Task: estimate the r2SCAN result for indium substituting for palladium (In_Pd) (5-fold site) in Y2Pd3PtGe4 (No. 21) (site fraction 1/9).
Answer: lattice constant a 6.010 Å, lattice constant b 6.024 Å, lattice constant c 10.37 Å, mean distance from the doped site to its 5 nearest neighbours 2.694 Å and change in volume per atom 2.563 %

Q: What does LDA give for a neutral missing potassium atom (v_K) in K2Y4Cu4Se9 (No. 12) (38-atom host supercell, chemical potentials taken from the elemental phases) (remark: doubtful: it includes the strain energy of another functional's geometry)?
A: The formation energy is 3.03 eV.

Q: What does SCAN+rVV10 give for a neutral O interstitial in Sr2Bi3 (Pnna) (40-atom cell, Bi-rich) (remark: doubtful: it includes the strain energy of another functional's geometry)?
A: The formation energy is -2.72 eV.

Task: estimate the vdW-DF-C09 result for the (11-20) surface of CoPdNi2 (No. 187) (slab thickness = 7.7 Å).
Answer: magnetic moment 0.87 μB per atom

Task: estimate the HSE06 result for the (110) surface of WCr4 (No. 87) (slab thickness = 9.2 Å) (remark: doubtful: it includes the strain energy of another functional's geometry).
Answer: surface energy 3.85 J/m²

Task: estimate the PBEsol result for barium substituting for lanthanum (Ba_La) in La2Pt3Ga4Al (No. 115) (site fraction 1/8).
Answer: substitution energy 1.14 eV

Q: What does r2SCAN give for Ca2LaYIr2Zn2 (No. 5)?
A: The density of states within about 0.4 eV of the Fermi level is 0.599 states/eV per atom and the energy of mixing from CaLaIrZn and CaYIrZn in the Amm2 structure is 0.096 meV/atom.

Task: estimate the SevenNet-l3i5 (machine-learned potential) result for Ba4Zn3AgPb4 (No. 44).
Answer: volume 34.3 Å³ per atom

Task: estimate the PBEsol result for the (110) surface of VNiGa (No. 107) (slab thickness = 15.1 Å).
Answer: work function 4.50 eV

Q: What does r²SCAN+rVV10 give for neutral tungsten on the zirconium site (W_Zr) (site 3 of 3) in Zr3W3Al2C4 (No. 156) (48-atom host supercell, chemical potentials taken from the elemental phases)?
A: The formation energy is 2.89 eV.

Task: estimate the r2SCAN result for manganese substituting for tantalum (Mn_Ta) (8-fold site) in Ta3Ru4Al (No. 166) (site fraction 1/12).
Answer: lattice constant a 4.385 Å, lattice constant c 21.60 Å, mean distance from the doped site to its 8 nearest neighbours 2.713 Å and change in volume per atom -0.655 %

Q: What does LDA give for Sr4Mg4GaSn3 (No. 6) (remark: doubtful: it includes the strain energy of another functional's geometry)?
A: The energy of mixing from SrMgSn and SrMgGa in the Pnma structure is 2.603 meV/atom.

Task: estimate the r2SCAN result for MgSc5Cu3Ni3 (No. 44).
Answer: density 5.323 g/cm³, mean distance to the nearest neighbour 2.701 Å, lattice constant a 4.486 Å, lattice constant b 13.48 Å, lattice constant c 6.354 Å and mean distance from Cu to its 14 nearest neighbours 2.933 Å

Task: estimate the HSE06 result for Sc3AsSe (No. 11) (remark: doubtful: it includes the strain energy of another functional's geometry).
Answer: formation energy -1.34 eV per atom

Q: What does rev-vdW-DF2 give for Al3InSe4 (Cm) (remark: doubtful)?
A: The electron effective mass is 0.47 electron masses.

In experiments on Pd2F6 (R-3), the formation enthalpy is -967.4 kJ/mol (298.15 K, fluorine bomb calorimetry).
Task: estimate the vdW-DF-cx result for PdF3 (P321) (remark: doubtful: it relaxed to a cell whose proportions differ from the given one's by over 8%).
Answer: formation energy -1.26 eV per atom

Task: estimate the HSE06 result for a neutral missing oxygen atom (v_O) (4-fold site) in lithium superoxide (LiO2) (No. 14) (24-atom supercell).
Answer: net spin moment of the cell 2 μB and largest spin moment on one atom 0.533 μB

Q: What does r²SCAN+rVV10 give for Sc4In3N7 (No. 71)?
A: The theoretical widest gap near the Fermi level is 1.824 eV and the theoretical gap between filled and empty levels is 1.824 eV.

Q: What does PBEsol give for a (11-20)-oriented film of Ca2Mg2Cu (film thickness ~8 Å, plane indexed on the ordered lattice, Ba replacing the outermost Ca atoms)?
A: The work function is 2.75 eV.

Q: What does PBEsol give for a neutral In-on-Y antisite (next to 2 In and 4 Se) in Y5InSe4 (I4/m) (30-atom cell, from the pure elements)?
A: The formation energy is 2.51 eV.

Task: estimate the BEEF-vdW result for a (0001)-oriented film of MoPt3Pd3 (thickness ≈ 9 Å, indices referred to the ordered cell).
Answer: theoretical band gap 0.00 eV

Q: What does PBEsol give for nickel substituting for copper (Ni_Cu) in UCuPO (No. 129) (site fraction 1/8)?
A: The lattice constant a is 3.698 Å, the lattice constant c is 8.098 Å, the mean distance from the doped site to its 8 nearest neighbours is 2.454 Å and the change in volume per atom is -0.671 %.

Task: estimate the HSE06 result for the (110) surface of InSnBi (No. 216) (slab thickness = 12.9 Å).
Answer: work function 4.22 eV

Q: What does HSE06 give for TaAuAl (P4/nmm) (remark: doubtful: it includes the strain energy of another functional's geometry)?
A: The formation energy is -0.28 eV per atom.